Computed values

Formula	Space group	Functional	Bulk elastic modulus [GPa]
Co2Ni2Cu	I4/mmm	r2SCAN	208
skippenite (Bi<sub>2</sub>Se<sub>2</sub>Te)	R-3m, No. 166	r²SCAN+D4	31
BaHf6Ta2Sb4S24	P-31m	r2SCAN	22
C<sub>3</sub>GeTa<sub>4</sub>	P6<sub>3</sub>/mmc, No. 194	PBEsol	264